Calculated properties

Compound	Symmetry	Case	Method	EA [eV]
sodium tetraiodoindate(001)	No. 14	outermost layer I, subsurface I and Na, from the bulk band edges	r²SCAN+rVV10	3.8
La<sub>6</sub>BO<sub>6</sub>N<sub>3</sub>(100)	No. 63	outermost layer La<sub>6</sub>BO<sub>6</sub>N<sub>3</sub>, subsurface La<sub>6</sub>BO<sub>6</sub>N<sub>3</sub>, from the bulk band edges	r2SCAN	1.8
TiNb<sub>3</sub>O<sub>6</sub>(10-11)	No. 148	outermost layer O, subsurface O and Nb, from the bulk band edges	HSE06	3.6
CdC<sub>10</sub>N<sub>2</sub>H<sub>8</sub>I<sub>2</sub>(061)	No. 65	outermost layer 2 H (out of CdC<sub>2</sub>N<sub>2</sub>H<sub>4</sub>), subsurface 2 H, a half-occupied layer of C<sub>8</sub>I<sub>2</sub>, CdC<sub>2</sub>N<sub>2</sub>H<sub>2</sub> (out of CdC<sub>2</sub>N<sub>2</sub>H<sub>4</sub>) and 2 H, from the bulk band edges	r²SCAN+rVV10	3.5
Ag<sub>2</sub>AsPSe<sub>4</sub>(1-10)	No. 1	outermost layer Se, subsurface P, Se and Ag, from the bulk band edges	r²SCAN+rVV10	4.7
C<sub>2</sub>H<sub>2</sub>F<sub>3</sub>KO<sub>4</sub>S(100)	No. 14	outermost layer F, subsurface F and H, from the bulk band edges	HSE06	0.3
Rb2MnTe2	Ibam	(110) surface, ending in Rb over Te, from the bulk band edges	r²SCAN+rVV10	0.5
SrTi<sub>2</sub>O<sub>5</sub>(100)	No. 63	outermost layer SrTi<sub>2</sub>O<sub>5</sub>, subsurface SrTi<sub>2</sub>O<sub>5</sub>, from the bulk band edges	r2SCAN	2.9